Crystal & Case & Functional & Result \\
\hline
gaseous Mo(EtCp)(CO)2(NO) & - & PBE0-D3(BJ) & r_min(Mo–C), centre to ligand 1.974 Å; longest Mo-C bond length, centre to ligand 2.375 Å; d_Mo-N (central atom-ligand bond) 1.801 Å; partial charge on the central Mo from IAO population analysis 0.60 e; net Bader charge on the Mo center 1.44 e \\
gaseous Mo(C2H4)(CO)4⁺ & doublet, cation of: tetracarbonyl(ethylene)molybdenum & ωB97X-D3(BJ) & shortest Mo–C bond length (central atom to ligand) 2.007 Å; longest centre–ligand distance r_max(Mo–C) 2.352 Å; minimum C-Mo-C angle 88 degrees; largest ∠C–Mo–C 176 degrees; smallest C-Mo-C2H4 angle 92 degrees; largest C-Mo-C2H4 angle 172 degrees \\
gaseous Mo(EtCp)(CO)(NO)⁻ & doublet, anion of: carbonyl(ethylcyclopentadienyl)(nitrosyl)molybdenum & ωB97X-D3(BJ) & shortest Mo–C bond length (central atom to ligand) 1.930 Å; longest centre–ligand distance r_max(Mo–C) 2.412 Å; Mo–N separation 1.779 Å; C-Mo-EtCp angle 122 degrees; angle C-Mo-N 91 degrees; EtCp-Mo-N angle 145 degrees \\
gaseous MoCp2Cl2⁺ & doublet, cation of: dichlorobis(cyclopentadienyl)molybdenum & ωB97X-D3(BJ) & shortest Mo–C bond length (central atom to ligand) 2.309 Å; longest centre–ligand distance r_max(Mo–C) 2.363 Å; molybdenum–chlorine distance (centre to ligand) 2.345 Å; Cl–Mo–Cl angle 88 degrees; θ(Cl-Mo-Cp) 106 degrees; ∠(Cp_cent–Mo–Cp_cent) 135 degrees \\